When a lead dopant on a gallium site in tetragonal GaRhMg4 (space group I4/mcm) (site fraction 1/4) is calculated with r²SCAN (remark: doubtful), the substitutional energy is 0.60 eV.

We ran PBEsol on Co substituting for Ir in Ba6IrPt2 (space group R-3) (1 in 4) and found that its substitutional energy is 1.46 eV.

When hexagonal Al6Pd4Ca (space group P-6m2) is calculated with HISS, the N(E) within ~0.4 eV of EF is 0.277 states/eV per atom.

When a neutral magnesium self-interstitial in cubic MgBaGe (space group P213) (24-atom supercell, referenced to the pure elements) is calculated with PET-OMat-S (machine-learned potential), the defect formation enthalpy ΔHf is 1.42 eV.

We ran r²SCAN on Ta2WMo8 (space group C2/m) and found that its volume per atom is 16.0 Å³/atom.

When the (101) surface of tetragonal In4Rh5Nb (space group P4/mmm) (11.9 Å thick) is calculated with vdW-DF3-opt2, the theoretical E_gap is 0.00 eV.

We ran r²SCAN on the (10-11) surface of rhombohedral Sn4Ir3 (space group R-3m) (10.7 Å thick) and found that its workfunction is 4.41 eV.

We ran PBEsol on monoclinic PbCo2La2Ge3Si2 (space group C2) and found that its K0 is 102 GPa.

When an arsenic dopant on a tin site in cubic SnIrNb6 (space group Pm-3) (site fraction 1/4) is calculated with LAK, the N(E) within ~0.4 eV of EF is 0.929 states/eV per atom.

We ran r²SCAN on Cu5Zn4Sn (space group P4/mmm) (remark: doubtful: the k-mesh, or the interpolation on it, may be too coarse) and found that its lattice parameter a is 3.021 Å and its c lattice constant is 14.88 Å.

We ran PBEsol on monoclinic AgCuLi10O8 (space group C2/m) and found that its longitudinal wave velocity of the polycrystalline aggregate is 6.680 km/s, its polycrystalline shear wave velocity is 3.711 km/s and its Debye temperature derived from elastic moduli is 575.8 K.

When a two-dimensional crystal of monoclinic TiHf2S5Se (space group Cm) (2 ML) is calculated with HISS, the VBM depth below vacuum is 6.88 eV.

When the (010) surface of monoclinic CuYSTe (space group P21/c) (3.7 Å thick) is calculated with HSE06, the average nearest-neighbour interatomic distance is 2.431 Å, the z_max − z_min of the slab's atomic positions is 3.560 Å and the minimum interatomic distance is 2.277 Å.

We ran PBEsol on a nickel dopant on a ruthenium site in tetragonal FeRuMgP2 (space group I-4m2) (site fraction 1/5) and found that its substitutional energy is 0.13 eV.

When a platinum dopant on an iridium site (site 1 of 3) in monoclinic Ir5Sc6Mg (space group C2/m) (site fraction 1/10) is calculated with r2SCAN+rVV10, the N(E) within ~0.4 eV of EF is 0.326 states/eV per atom.

We ran r2SCAN+D3(BJ) on a neutral sulfur antisite on the hafnium site (next to 4 S and 2 Se) in triclinic VHf2S3Se3 (space group P1) (36-atom supercell, referenced to the pure elements) (remark: doubtful: it includes the strain energy of another functional's geometry) and found that its defect formation enthalpy ΔHf is 6.04 eV.

When the (001) surface of Cs2IrOCl5 (space group Cmcm) (4.3 Å film) is calculated with HISS, the electron affinity is 4.39 eV.

We ran PBEsol on a neutral Te vacancy in La3Te4 (space group I-43d) (28-atom cell, Te-rich) and found that its defect formation enthalpy ΔHf is 3.10 eV.

We ran PBEsol on tetragonal In6Te2SeS12 (space group I4/m) and found that its electron band mass is 0.28 m0.

When rhombohedral ZrIn2Br6 (space group R-3) is calculated with rev-vdW-DF2, the enthalpy of formation is -1.36 eV/atom.

When a mercury dopant on an indium site in orthorhombic InBiAg2S4 (space group Pmn21) (site fraction 1/4) is calculated with r2SCAN+rVV10 (remark: doubtful: the moment doesn't fit the electron count, so bands are partly filled on this k-mesh), the cell spin magnetic moment is 0.844 Bohr magnetons and the largest local magnetic moment (spin contribution) is 0.086 Bohr magnetons.

We ran PBEsol on a neutral Sn vacancy (site 3 of 3) in Ag6Sn5 (space group C2/c) (44-atom cell) and found that its N(E) within ~0.4 eV of EF is 0.364 states/eV per atom.

When a neutral silicon antisite on the germanium site (site 3 of 3) in orthorhombic ordered Si0.5Ge0.3Sn0.2 (space group Imm2) (30-atom supercell, referenced to the pure elements) is calculated with rMS-RPBEl (remark: doubtful: it includes the strain energy of another functional's geometry), the defect formation enthalpy ΔHf is 0.03 eV.

We ran PBEsol on a neutral vacancy on the scandium sublattice in tetragonal Ni4ScMg3 (space group P4/mmm) (32-atom supercell, referenced to the pure elements) and found that its defect formation enthalpy ΔHf is 3.40 eV.

When tetragonal Co4WTi5 (space group P4/mmm) is calculated with r2SCAN+rVV10, the N(E) within ~0.2 eV of EF is 0.966 states/eV per atom.

We ran r²SCAN on a gallium dopant on a silicon site (9-fold site) in orthorhombic La5Si3O (space group Fmmm) (site fraction 1/12) and found that its N(E) within ~0.4 eV of EF is 0.779 states/eV per atom.

When monoclinic AgLaCaSe3 (space group P21/m) is calculated with r²SCAN, the lattice parameter a is 8.559 Å, the cell parameter along the b axis is 4.185 Å and the c lattice constant is 9.273 Å.

When the (001) surface of orthorhombic RhHfSi (space group Pnma) (11.1 Å thick) is calculated with r²SCAN, the workfunction is 3.75 eV.

We ran HSE06 on the (110) surface of monoclinic AuRbSeS2 (space group C2/c) (10.9 Å thick) and found that its VBM depth below vacuum is 5.78 eV.

We ran HSEsol on a (001) film of Zr3As2 (about 10 Å thick, with Hf for the outermost Zr) and found that its workfunction is 4.11 eV.

When Ga substituting for Pd in B2 PdAl (space group Pm-3m) (1 in 16) is calculated with HISS, the N(E) within ~0.4 eV of EF is 0.236 states/eV per atom.

We ran BEEF-vdW on a neutral interstitial boron atom in hexagonal Sn3Hf5 (space group P63/mcm) (periodic cell with 32 atoms) and found that its N(E) within ~0.4 eV of EF is 0.602 states/eV per atom.